| formula | space group | functional | result |
|---|---|---|---|
| K₃Sb₃Se₈U | R3̄m, #166 | r2SCAN+rVV10 | potassium 3p occupation number per atom 6.0; occupied K 3p band centre relative to the VBM -14.20 eV; uranium 6d occupation number per atom 2.4; uranium 5f occupation number per atom 2.9; occupied U 5f band centre relative to the VBM -0.57 eV; antimony 5s occupation number per atom 2.0 |
| Y6AsTe3S2 | C2/m | r2SCAN+rVV10 | yttrium 4d occupation number per atom 2.2; arsenic 4s occupation number per atom 1.5; As 4s-band center vs. E_F (occupied states) -11.59 eV; arsenic 4p occupation number per atom 3.9; As 4p-band center vs. E_F (occupied states) -3.51 eV; tellurium 5s occupation number per atom 1.6 |
| C₁₄H₂₄N₂O₁₆S₂ | P1̄, #2 | r2SCAN+rVV10 | nitrogen 2p occupation number per atom 3.8; occupied N 2p band centre relative to the VBM -8.23 eV; sulfur 3p occupation number per atom 1.5; occupied S 3p band centre relative to the VBM -7.00 eV |
| KGd2NbO6 | C2/m | r²SCAN | niobium 4d occupation number per atom 2.6; occupied Nb 4d band centre relative to the VBM -3.53 eV; oxygen 2p occupation number per atom 4.9; occupied O 2p band centre relative to the VBM -2.01 eV |
| CsSe₂Yb | P6₃/mmc, #194 | r2SCAN+rVV10 | cesium 5p occupation number per atom 5.9; Cs 5p-band center vs. E_F (occupied states) -8.41 eV; ytterbium 5d occupation number per atom 1.9; ytterbium 4f occupation number per atom 13.3; Yb 4f-band center vs. E_F (occupied states) -1.53 eV; selenium 4p occupation number per atom 4.8 |
| Y3NiZn3Ge2 | P-62m | r²SCAN | germanium 4s occupation number per atom 1.4; Ge 4s-band center vs. E_F (occupied states) -8.73 eV; germanium 4p occupation number per atom 3.5; Ge 4p-band center vs. E_F (occupied states) -2.45 eV |
| Ge₅Ir₃Tb₂ | Ibam, #72 | r²SCAN | terbium 5d occupation number per atom 2.2; Tb 5d-band center vs. E_F (occupied states) -2.96 eV; iridium 5d occupation number per atom 8.1; Ir 5d-band center vs. E_F (occupied states) -3.36 eV; germanium 4s occupation number per atom 1.4; Ge 4s-band center vs. E_F (occupied states) -9.40 eV |
| AsMgMnO₅ | P2₁2₁2₁, #19 | r2SCAN+U | manganese 3d occupation number per atom 4.9; occupied Mn 3d band centre relative to the VBM -3.59 eV; arsenic 4s occupation number per atom 0.5; occupied As 4s band centre relative to the VBM -9.64 eV; arsenic 4p occupation number per atom 1.2; occupied As 4p band centre relative to the VBM -5.90 eV |
| CoCrO₄ | Pnma, #62 | r2SCAN+U | cobalt 3d occupation number per atom 7.1; occupied Co 3d band centre relative to the VBM -2.87 eV; chromium 3d occupation number per atom 3.9; occupied Cr 3d band centre relative to the VBM -4.69 eV; oxygen 2p occupation number per atom 4.8; occupied O 2p band centre relative to the VBM -3.35 eV |
| MoNiTi₂ | P4/mmm, #123 | r²SCAN | titanium 3d occupation number per atom 2.9; Ti 3d-band center vs. E_F (occupied states) -1.86 eV; molybdenum 4d occupation number per atom 5.5; Mo 4d-band center vs. E_F (occupied states) -1.91 eV; nickel 3d occupation number per atom 8.8; Ni 3d-band center vs. E_F (occupied states) -2.30 eV |
| Fr₈CmO₆ | P1̄, #2 | r2SCAN+rVV10 | occupation number n_6d per Cm atom 1.5; center of gravity of occupied Cm 6d states relative to the valence band edge E_v -2.20 eV; occupation number n_5f per Cm atom 6.9; center of gravity of occupied Cm 5f states relative to the valence band edge E_v -1.64 eV; oxygen 2p occupation number per atom 5.1; occupied O 2p band centre relative to the VBM -1.48 eV |
| Al₂Ga₃La₂ | Cmcm, #63 | r²SCAN | gallium 4p occupation number per atom 2.2; Ga 4p-band center vs. E_F (occupied states) -2.59 eV; aluminum 3p occupation number per atom 1.9; Al 3p-band center vs. E_F (occupied states) -3.21 eV |